We ran r2SCAN on the (101) surface of SrZnAsF (P4/nmm) (ending in As over ZnF) and found that its As surface-atom displacement along the outward normal, referenced to the slab center is 0.01 Å. We ran r2SCAN on K3Mn2O8 (#166) and found that its magnetisation μ0M is 0.058 T and its spin polarization P at the Fermi energy is 100 %. When the (114) ZrAl3-type Pd3In surface (Pd3In-terminated, with Pd3In beneath) is calculated with r2SCAN, the electron work function is 4.8 eV. When a substitutional Cl impurity at the S site in KDyS2 (#166) (in the growth that favours it most) is calculated with r2SCAN+rVV10 with HSE06 band edges, the ΔHf (EF = E_VBM + Eg/2) is -0.38 eV. We ran r2SCAN on the (100) CePt4In surface (#216) (terminated by half a plane of Ce, with 2 Pt beneath) and found that its electron work function is 3.5 eV. We ran r2SCAN+rVV10 on the (010) K3CeP2S8 surface (#14) (K-terminated, with K and S beneath) and found that its K surface-atom displacement along the outward normal, referenced to the slab center is -0.22 Å. When C on P's site in CdInPSe (R3m) is calculated with r2SCAN+rVV10 with HSE06 band edges, the charge-state transition level (0/1-) referenced to the VBM is 0.05 eV and the charge-state transition level (0/1-) under the CBM is 1.31 eV. We ran r2SCAN with HSE06 band edges on a substitutional Al impurity at the Mg site in Mg2VN3 (#36) (remark: further charges may be stable) and found that its number of singly occupied orbitals in the +1 charge state is 0.00 and its number of singly occupied orbitals in the 0 charge state is 1.